First-principles data

LuRhF6 (space group R-3) by B3LYP+SOC → computed band gap Eg 4.46 eV